Simulation summary

rhombohedral Al₈C₃N₄ [R3m, #160], neutral missing nitrogen atom by r²SCAN → total magnetic moment difference (cell with one vacancy minus perfect cell) 0.00 μB
trigonal Ba₇Ta₈O₂₄ [P3̄m1, #164], neutral missing oxygen atom by r²SCAN → total magnetic moment difference (cell with one vacancy minus perfect cell) 0.00 μB
hexagonal W₂ReC₃ [P6̄2m, #189], neutral missing carbon atom by r²SCAN → total magnetic moment difference (cell with one vacancy minus perfect cell) 0.00 μB
AgIn3As2Se2 [P-4m2], neutral Se vacancy by r2SCAN+rVV10 → total magnetic moment difference (cell with one vacancy minus perfect cell) 0.00 μB
rhombohedral DyGeSe₃ [R3̄, #148], neutral missing selenium atom by HSE06+D3 (remark: 4f moments left out) → total magnetic moment difference (cell with one vacancy minus perfect cell) 0.00 μB
hexagonal Be₉Sc₂N₈ [P6₃/mmc, #194], neutral missing nitrogen atom by r²SCAN → total magnetic moment difference (cell with one vacancy minus perfect cell) 0.00 μB
tetragonal Na₂CdO₂ [I4/mmm, #139], neutral missing cadmium atom by r²SCAN → total magnetic moment difference (cell with one vacancy minus perfect cell) 0.00 μB
monoclinic RbTl₃Cr₂V₂Cl₁₂ [Pm, #6], neutral missing vanadium atom by r²SCAN → total magnetic moment difference (cell with one vacancy minus perfect cell) 1 μB
cubic LiCdAl₃As₄ [P4̄3m, #215], neutral missing cadmium atom by r²SCAN → total magnetic moment difference (cell with one vacancy minus perfect cell) 1 μB
orthorhombic Ba₅SiB₂N₆ [Imm2, #44], neutral missing barium atom by r2SCAN+rVV10 → total magnetic moment difference (cell with one vacancy minus perfect cell) 2 μB
rhombohedral Hf₁₅TiO₉N₁₅ [R3, #146], neutral missing nitrogen atom by r²SCAN → total magnetic moment difference (cell with one vacancy minus perfect cell) 0.93 μB
monoclinic FeGa(AsO₄)₂ [C2, #5], neutral missing oxygen atom by r2SCAN+U → total magnetic moment difference (cell with one vacancy minus perfect cell) 0.00 μB
tetragonal Bi₂HgO₂S₂ [P4̄m2, #115], neutral missing bismuth atom by r²SCAN → total magnetic moment difference (cell with one vacancy minus perfect cell) 0.00 μB
orthorhombic PrLuO₃ [Pnma, #62], neutral missing lutetium atom by r²SCAN (remark: 4f moments left out) → total magnetic moment difference (cell with one vacancy minus perfect cell) 1 μB
hexagonal LiNbO₂ [P6̄m2, #187], neutral missing niobium atom by r²SCAN → total magnetic moment difference (cell with one vacancy minus perfect cell) 1 μB
monoclinic Hf₅SnN₈ [C2/m, #12], neutral missing nitrogen atom by r²SCAN → total magnetic moment difference (cell with one vacancy minus perfect cell) 0.00 μB
cubic TiFeCoAl [F4̄3m, #216], neutral missing cobalt atom by r²SCAN → total magnetic moment difference (cell with one vacancy minus perfect cell) 1.41 μB
hexagonal Be₃AlN₃ [P6₃/mmc, #194], neutral missing nitrogen atom by r²SCAN → total magnetic moment difference (cell with one vacancy minus perfect cell) 1 μB
rhombohedral Cs₉Ag₃Sb₂I₆ [R3̄m, #166], neutral missing iodine atom by r2SCAN+rVV10 → total magnetic moment difference (cell with one vacancy minus perfect cell) 0.62 μB
triclinic Bi₂GeTe₅ [P1̄, #2], neutral missing germanium atom by r2SCAN+rVV10 → total magnetic moment difference (cell with one vacancy minus perfect cell) 0.00 μB
GaAl2Se3 [P-3], neutral Se vacancy by r2SCAN+D4 → total magnetic moment difference (cell with one vacancy minus perfect cell) 0.00 μB
monoclinic Na₂NiSnO₄ [P2/c, #13], neutral missing tin atom by r2SCAN+U → total magnetic moment difference (cell with one vacancy minus perfect cell) 0.00 μB
tetragonal CoMnS₂ [I4̄2d, #122], neutral missing sulfur atom by r²SCAN → total magnetic moment difference (cell with one vacancy minus perfect cell) 2 μB
CuTaO3 [R-3c], neutral O vacancy by r²SCAN → total magnetic moment difference (cell with one vacancy minus perfect cell) 0.00 μB